Calculated properties

With r²SCAN, we obtain for 193Ir Mössbauer spectroscopy of Ba2IrAuC (P4/mmm) an Ir Mössbauer isomer shift with respect to iridium metal of 1.96 mm/s.
Calculations on Ca2Ag2Al3 (C2/m) with r²SCAN yield a cell volume per atom of 21.3 Å3/atom.